Simulation summary

We ran r2SCAN-D4//ωB97X-D3(BJ) on gaseous WCl(NH2) (name: amidochlorotungsten) (remark: not checked against measurements; a ground state's spin is unsure) and found that its vertical ionization potential is 7.77 eV, its adiabatic IE is 7.20 eV, its EA_v is 0.82 eV and its adiabatic electron affinity (EA_a) is 0.93 eV.
When gaseous GaCl(NMe2) (name: chloro(dimethylamido)gallium) is calculated with r2SCAN-D4//ωB97X-D3(BJ) (remark: not checked against measurements), the vertical ionization potential is 8.25 eV, the adiabatic IE is 7.33 eV, the EA_v is 1.63 eV, the adiabatic electron affinity (EA_a) is 2.27 eV and the vertical detachment energy of the anion is 2.79 eV.
When gaseous ScH3 (name: scandium trihydride) is calculated with CCSD(T)//ωB97X-D3(BJ) (remark: not checked against measurements), the vertical ionization potential is 10.13 eV, the adiabatic IP (cation undergoes rearrangement) is 7.48 eV, the EA_v is 0.56 eV, the adiabatic electron affinity (EA_a) is 0.80 eV and the vertical detachment energy of the anion is 0.98 eV.
When gaseous GeHF2 (name: difluorogermyl radical) is calculated with PBE0-D3(BJ)//ωB97X-D3(BJ) (remark: not checked against measurements), the vertical ionization potential is 10.24 eV, the adiabatic IE is 9.02 eV, the EA_v is 1.88 eV, the adiabatic electron affinity (EA_a) is 2.54 eV and the vertical detachment energy of the anion is 3.00 eV.
When gaseous S(OH) (name: hydroxosulfur) is calculated with PBE0-D3(BJ)//ωB97X-D3(BJ) (remark: not checked against measurements), the vertical ionization potential is 9.58 eV, the adiabatic IE is 9.37 eV, the EA_v is 1.24 eV, the adiabatic electron affinity (EA_a) is 1.47 eV and the vertical detachment energy of the anion is 1.68 eV.
We ran PBE0-D3(BJ)//ωB97X-D3(BJ) on gaseous NEt2 (name: diethylaminyl radical) (remark: not checked against measurements) and found that its vertical ionization potential is 9.09 eV, its adiabatic IP (cation undergoes rearrangement) is 5.17 eV, its EA_v is 0.37 eV and its vertical detachment energy of the anion is 0.66 eV.
When gaseous SiMe3(tBu) (name: (tert-butyl)trimethylsilane) is calculated with PBE0-D3(BJ)//ωB97X-D3(BJ) (remark: not checked against measurements), the vertical ionization potential is 9.03 eV and the adiabatic IE is 8.06 eV.
When gaseous MoCl2 (name: molybdenum dichloride) is calculated with CCSD(T)//ωB97X-D3(BJ) (remark: not checked against measurements), the vertical ionization potential is 8.78 eV, the adiabatic IE is 8.62 eV, the EA_v is 1.73 eV, the adiabatic electron affinity (EA_a) is 2.45 eV and the vertical detachment energy of the anion is 2.76 eV.